Relaxed structures from a DFT study of the ligand transfer F* + Ga(CH3)3 → CH3* + GaF(CH3)2, which hands CH3 to a top Li atom (originally bonded to 5 F) on LiF(100)

They can include metastable forms and reference structures, such as a clean host or a free molecule. Learned potentials proposed many of the starting structures, and made any amorphous part.

A slab (C3F75GaH9Li75), relaxed in r2SCAN+rVV10 with the first 60 atoms held:
163
Lattice="11.5842 0 0 -5.4514 10.2214 0 0 0 25" pbc="T T F"
F 0 0 6
F 2.726 0.682 6.001
F 5.452 1.363 6.001
F 8.177 2.044 6.001
F -0.681 2.726 6
F 2.045 3.407 6.001
F 4.77 4.088 6
F 7.496 4.77 6
F -1.363 5.451 6
F 1.363 6.133 6.001
F 4.089 6.814 6
F 6.814 7.496 6
F -2.044 8.177 6
F 0.682 8.859 6
F 3.407 9.54 6
Li 7.155 0.34 6.057
Li 9.881 1.022 6.057
Li 1.022 1.703 6.057
Li 3.748 2.385 6.057
Li 6.473 3.066 6.057
Li 9.199 3.748 6.058
Li 0.341 4.429 6.057
Li 3.066 5.111 6.057
Li 5.792 5.792 6.057
Li -3.066 6.473 6.057
Li -0.341 7.155 6.058
Li 2.385 7.836 6.057
Li 5.111 8.518 6.057
Li -3.748 9.199 6.057
Li -1.022 9.881 6.058
Li 0 0 7.998
F 7.155 0.341 8.009
Li 2.725 0.681 7.998
F 9.881 1.022 8.008
Li 5.451 1.363 7.999
F 1.023 1.704 8.008
Li 8.177 2.044 7.998
F 3.748 2.385 8.009
Li -0.682 2.725 7.998
F 6.474 3.067 8.008
Li 2.044 3.407 7.998
F 9.2 3.748 8.008
Li 4.77 4.088 7.998
F 0.341 4.429 8.008
Li 7.495 4.77 7.998
F 3.067 5.111 8.009
Li -1.363 5.451 7.998
F 5.793 5.792 8.008
Li 1.363 6.133 7.998
F -3.066 6.474 8.008
Li 4.088 6.814 7.998
F -0.34 7.155 8.008
Li 6.814 7.495 7.998
F 2.385 7.837 8.009
Li -2.045 8.177 7.998
F 5.111 8.518 8.008
Li 0.681 8.858 7.998
F -3.747 9.199 8.008
Li 3.407 9.54 7.998
F -1.022 9.881 8.008
F 0.002 0 9.99
Li 7.156 0.341 9.994
F 2.727 0.681 9.99
Li 9.88 1.022 9.995
F 5.455 1.368 9.995
Li 1.023 1.702 9.993
F 8.175 2.05 9.996
Li 3.748 2.387 9.995
F -0.685 2.728 9.995
Li 6.47 3.062 9.995
F 2.046 3.407 9.991
Li 9.202 3.745 9.992
F 4.776 4.09 9.999
Li 0.343 4.43 9.993
F 7.494 4.77 9.992
Li 3.068 5.109 9.996
F -1.368 5.45 9.994
Li 5.787 5.794 9.994
F 1.363 6.133 9.99
Li -3.065 6.478 9.991
F 4.094 6.812 9.996
Li -0.339 7.156 9.993
F 6.815 7.49 9.996
Li 2.385 7.837 9.993
F -2.048 8.172 9.994
Li 5.112 8.519 9.995
F 0.68 8.86 9.988
Li -3.748 9.2 9.994
F 3.408 9.541 9.991
Li -1.022 9.881 9.994
Li 7.488 4.768 11.934
F 7.155 0.342 11.973
Li 2.727 0.681 11.988
F 9.885 1.025 11.971
Li 5.451 1.361 11.991
F 1.023 1.703 11.974
Li 8.175 2.046 11.999
F 3.749 2.386 11.975
Li -0.678 2.725 11.988
F 6.484 3.085 12.01
Li 2.045 3.406 11.984
F 9.18 3.76 11.997
Li 4.775 4.091 12.011
F 0.342 4.425 11.969
F 3.068 5.111 11.974
Li -1.362 5.451 11.988
F 5.81 5.781 12.01
Li 1.363 6.135 11.985
F -3.079 6.454 11.998
Li 4.087 6.815 11.99
F -0.342 7.158 11.969
Li 6.813 7.494 12
F 2.382 7.839 11.969
Li -2.042 8.179 11.987
F 5.11 8.519 11.973
Li 0.682 8.86 11.986
F -3.744 9.199 11.973
Li 3.407 9.541 11.986
F -1.024 9.877 11.97
Li -5.45 10.22 11.986
Li 7.158 0.328 13.933
Li 9.883 1.015 13.927
Li 1.024 1.704 13.932
Li 3.735 2.383 13.929
Li 0.349 4.435 13.928
Li 3.056 5.106 13.928
F -1.359 5.453 13.937
Li -0.328 7.154 13.928
Li 2.383 7.838 13.93
Li 5.107 8.528 13.934
Li -3.751 9.209 13.926
Li -1.021 9.878 13.932
F 0 0.001 13.982
F 2.722 0.681 13.981
F 5.441 1.343 13.961
F 8.193 2.043 13.959
F -0.672 2.725 13.989
Li 6.442 2.997 14.001
F 2.043 3.407 13.98
Li 9.255 3.725 13.959
F 4.762 4.087 13.987
Li 5.733 5.839 14.002
F 1.362 6.131 13.978
Li -3.027 6.521 13.957
F 4.07 6.826 13.963
F 6.827 7.506 13.956
F -2.036 8.182 13.988
F 0.685 8.854 13.979
F 3.408 9.544 13.981
F 7.485 4.767 14.258
H 5.746 2.617 16.216
H 4.969 5.908 16.218
H 7.441 2.109 16.374
Ga 7.306 4.721 16.403
H 6.259 7.117 16.389
H -1.688 4.419 16.483
H -2.09 6.14 16.484
C 6.707 2.857 16.678
C 5.936 6.118 16.684
C -2.406 5.159 16.846
H 6.559 2.742 17.757
H 5.749 6.143 17.762
H -2.32 5.177 17.937

A slab (C3F75GaH9Li75), relaxed in r2SCAN+rVV10 with the first 60 atoms held:
163
Lattice="11.5842 0 0 -5.4514 10.2214 0 0 0 25" pbc="T T F"
F 0 0 6
F 2.726 0.682 6.001
F 5.452 1.363 6.001
F 8.177 2.044 6.001
F -0.681 2.726 6
F 2.045 3.407 6.001
F 4.77 4.088 6
F 7.496 4.77 6
F -1.363 5.451 6
F 1.363 6.133 6.001
F 4.089 6.814 6
F 6.814 7.496 6
F -2.044 8.177 6
F 0.682 8.859 6
F 3.407 9.54 6
Li 7.155 0.34 6.057
Li 9.881 1.022 6.057
Li 1.022 1.703 6.057
Li 3.748 2.385 6.057
Li 6.473 3.066 6.057
Li 9.199 3.748 6.058
Li 0.341 4.429 6.057
Li 3.066 5.111 6.057
Li 5.792 5.792 6.057
Li -3.066 6.473 6.057
Li -0.341 7.155 6.058
Li 2.385 7.836 6.057
Li 5.111 8.518 6.057
Li -3.748 9.199 6.057
Li -1.022 9.881 6.058
Li 0 0 7.998
F 7.155 0.341 8.009
Li 2.725 0.681 7.998
F 9.881 1.022 8.008
Li 5.451 1.363 7.999
F 1.023 1.704 8.008
Li 8.177 2.044 7.998
F 3.748 2.385 8.009
Li -0.682 2.725 7.998
F 6.474 3.067 8.008
Li 2.044 3.407 7.998
F 9.2 3.748 8.008
Li 4.77 4.088 7.998
F 0.341 4.429 8.008
Li 7.495 4.77 7.998
F 3.067 5.111 8.009
Li -1.363 5.451 7.998
F 5.793 5.792 8.008
Li 1.363 6.133 7.998
F -3.066 6.474 8.008
Li 4.088 6.814 7.998
F -0.34 7.155 8.008
Li 6.814 7.495 7.998
F 2.385 7.837 8.009
Li -2.045 8.177 7.998
F 5.111 8.518 8.008
Li 0.681 8.858 7.998
F -3.747 9.199 8.008
Li 3.407 9.54 7.998
F -1.022 9.881 8.008
F 0 -0.001 9.991
Li 7.156 0.34 9.993
F 2.726 0.68 9.989
Li 9.881 1.021 9.994
F 5.455 1.368 9.993
Li 1.023 1.703 9.993
F 8.177 2.05 9.996
Li 3.746 2.385 9.993
F -0.686 2.729 9.997
Li 6.472 3.063 9.991
F 2.044 3.407 9.991
Li 9.205 3.746 9.994
F 4.775 4.091 9.995
Li 0.34 4.431 9.996
F 7.497 4.771 9.994
Li 3.066 5.11 9.994
F -1.368 5.45 9.998
Li 5.789 5.796 9.993
F 1.363 6.132 9.991
Li -3.063 6.478 9.994
F 4.093 6.812 9.996
Li -0.34 7.153 9.995
F 6.816 7.491 9.997
Li 2.385 7.836 9.994
F -2.047 8.172 9.996
Li 5.112 8.518 9.996
F 0.681 8.858 9.99
Li -3.75 9.199 9.995
F 3.407 9.54 9.992
Li -1.022 9.881 9.993
Li 7.5 4.776 11.937
Li 0.001 0 11.989
F 7.152 0.34 11.97
Li 2.725 0.68 11.987
F 9.883 1.023 11.974
Li 5.45 1.36 11.984
F 1.023 1.703 11.973
Li 8.179 2.044 11.993
F 3.749 2.382 11.969
Li -0.679 2.724 11.991
F 6.486 3.087 11.995
Li 2.044 3.407 11.986
F 9.181 3.76 12.007
Li 4.769 4.089 11.99
F 0.34 4.427 11.976
F 3.066 5.113 11.973
Li -1.366 5.451 12.007
F 5.812 5.782 12.004
Li 1.364 6.132 11.987
F -3.076 6.456 12.01
Li 4.087 6.815 11.992
F -0.339 7.154 11.973
Li 6.816 7.494 12.005
F 2.386 7.837 11.974
Li -2.042 8.181 11.987
F 5.109 8.515 11.977
Li 0.682 8.858 11.985
F -3.749 9.199 11.974
Li 3.408 9.54 11.987
F -1.019 9.885 11.968
Li 7.159 0.33 13.924
Li 9.88 1.014 13.938
Li 1.023 1.702 13.932
F 8.165 2.038 13.947
Li 3.735 2.384 13.923
Li 6.439 3.014 13.945
F 4.769 4.077 13.94
Li 0.348 4.432 13.933
Li 3.059 5.103 13.935
Li -0.325 7.158 13.925
Li 2.384 7.837 13.933
Li 5.111 8.526 13.934
Li -3.748 9.211 13.933
Li -1.021 9.883 13.93
F 0 0 13.984
F 2.724 0.687 13.979
F 5.447 1.357 13.986
F -0.67 2.717 13.98
F 2.044 3.408 13.981
Li 9.249 3.706 13.986
F -1.354 5.448 13.98
Li 5.734 5.813 13.977
F 1.364 6.133 13.981
Li -3.029 6.547 13.999
F 4.079 6.816 13.987
F 6.805 7.499 13.976
F -2.029 8.201 13.951
F 0.687 8.859 13.98
F 3.408 9.54 13.984
F 7.502 4.783 14.254
H -2.101 6.759 16.165
H 9.699 3.348 16.268
H 5.117 5.696 16.329
H -3.699 7.521 16.34
Ga 7.613 4.925 16.402
H 8.227 2.388 16.494
H 5.193 3.939 16.528
C -3.08 6.674 16.642
C 8.718 3.326 16.753
C 5.678 4.88 16.794
H -2.903 6.773 17.718
H 8.917 3.307 17.829
H 5.565 5.012 17.875

A slab (CF74H3Li75), relaxed in r2SCAN+rVV10 with the first 60 atoms held:
153
Lattice="11.5842 0 0 -5.4514 10.2214 0 0 0 25" pbc="T T F"
F 0 0 6
F 2.726 0.682 6.001
F 5.452 1.363 6.001
F 8.177 2.044 6.001
F -0.681 2.726 6
F 2.045 3.407 6.001
F 4.77 4.088 6
F 7.496 4.77 6
F -1.363 5.451 6
F 1.363 6.133 6.001
F 4.089 6.814 6
F 6.814 7.496 6
F -2.044 8.177 6
F 0.682 8.859 6
F 3.407 9.54 6
Li 7.155 0.34 6.057
Li 9.881 1.022 6.057
Li 1.022 1.703 6.057
Li 3.748 2.385 6.057
Li 6.473 3.066 6.057
Li 9.199 3.748 6.058
Li 0.341 4.429 6.057
Li 3.066 5.111 6.057
Li 5.792 5.792 6.057
Li -3.066 6.473 6.057
Li -0.341 7.155 6.058
Li 2.385 7.836 6.057
Li 5.111 8.518 6.057
Li -3.748 9.199 6.057
Li -1.022 9.881 6.058
Li 0 0 7.998
F 7.155 0.341 8.009
Li 2.725 0.681 7.998
F 9.881 1.022 8.008
Li 5.451 1.363 7.999
F 1.023 1.704 8.008
Li 8.177 2.044 7.998
F 3.748 2.385 8.009
Li -0.682 2.725 7.998
F 6.474 3.067 8.008
Li 2.044 3.407 7.998
F 9.2 3.748 8.008
Li 4.77 4.088 7.998
F 0.341 4.429 8.008
Li 7.495 4.77 7.998
F 3.067 5.111 8.009
Li -1.363 5.451 7.998
F 5.793 5.792 8.008
Li 1.363 6.133 7.998
F -3.066 6.474 8.008
Li 4.088 6.814 7.998
F -0.34 7.155 8.008
Li 6.814 7.495 7.998
F 2.385 7.837 8.009
Li -2.045 8.177 7.998
F 5.111 8.518 8.008
Li 0.681 8.858 7.998
F -3.747 9.199 8.008
Li 3.407 9.54 7.998
F -1.022 9.881 8.008
F 11.579 0.004 9.996
Li 7.152 0.335 9.993
F 2.727 0.68 9.99
Li 9.886 1.019 9.993
F 5.459 1.364 9.998
Li 1.022 1.704 9.995
F 8.178 2.044 9.988
Li 3.748 2.384 9.995
F -0.688 2.724 9.998
Li 6.468 3.07 9.992
F 2.044 3.407 9.99
Li 9.203 3.754 9.992
F 4.775 4.085 9.995
Li 0.342 4.429 9.995
F 7.498 4.764 9.997
Li 3.067 5.111 9.993
F -1.365 5.447 9.997
Li 5.793 5.793 9.994
F 1.362 6.133 9.991
Li -3.066 6.475 9.995
F 4.088 6.815 9.99
Li -0.34 7.155 9.996
F 6.816 7.496 9.989
Li 2.386 7.835 9.995
F -2.042 8.176 9.99
Li 5.11 8.517 9.995
F 0.685 8.863 9.997
Li -3.747 9.199 9.994
F 3.405 9.546 9.999
Li -1.022 9.88 9.995
Li 8.177 2.046 11.912
Li -0.001 0.001 11.994
F 7.169 0.363 12.01
Li 2.725 0.68 11.986
F 9.856 1.037 12.011
Li 5.45 1.361 12.004
F 1.023 1.7 11.969
F 3.749 2.387 11.969
Li -0.679 2.727 12.004
F 6.497 3.053 12.004
Li 2.046 3.407 11.986
F 9.186 3.728 12.005
Li 4.771 4.088 11.992
F 0.341 4.433 11.972
Li 7.496 4.775 12
F 3.067 5.11 11.972
Li -1.362 5.452 11.995
F 5.79 5.792 11.969
Li 1.363 6.132 11.987
F -3.062 6.476 11.97
Li 4.089 6.813 11.985
F -0.341 7.155 11.977
Li 6.815 7.497 11.985
F 2.381 7.834 11.971
Li -2.044 8.177 11.987
F 5.114 8.519 11.969
Li 0.682 8.857 11.996
F -3.748 9.2 11.972
Li 3.407 9.538 12.004
F -1.021 9.875 11.971
Li 1.032 1.709 13.926
Li 3.745 2.379 13.927
Li 0.353 4.428 13.929
Li 3.071 5.107 13.929
Li 5.794 5.8 13.927
Li -3.073 6.486 13.929
Li -0.34 7.154 13.935
Li 2.392 7.822 13.927
Li 5.11 8.507 13.925
Li -3.752 9.201 13.93
Li -1.037 9.879 13.928
Li 7.122 0.306 13.984
F 2.717 0.68 13.979
Li 9.921 1.007 13.987
F 5.418 1.346 13.963
F -0.643 2.731 13.962
Li 6.446 3.096 13.969
F 2.056 3.408 13.98
Li 9.212 3.793 13.971
F 4.769 4.089 13.985
F 7.489 4.809 13.962
F -1.357 5.459 13.988
F 1.367 6.13 13.983
F 4.093 6.803 13.979
F 6.811 7.506 13.979
F -2.048 8.179 13.984
F 0.678 8.85 13.992
F 3.417 9.497 13.959
F -5.449 10.22 13.99
C 8.166 2.073 15.113
H 8.365 1.079 15.559
H 8.925 2.68 15.639
H 7.25 2.357 15.661
